First-principles data

1. tetragonal Au1 Fe4 Hf5 (P4/mmm, no. 123): DFT-r2SCAN incompressibility 174 GPa
2. Cs2Mg2Zn6As3P3 (Fmm2), Fmm2 order with 47% unlike pairs: WC calculated E_gap 0.41 eV
3. orthorhombic P6 V5 (Cmmm, no. 65): DFT-r2SCAN volume per atom 13.2 Å^3/atom
4. CdHg4Se3STe (C2221), -1% biaxial strain in the (010) plane: PET-MAD-S 1.6 (machine-learned potential) volume per atom 29.8 Å^3/atom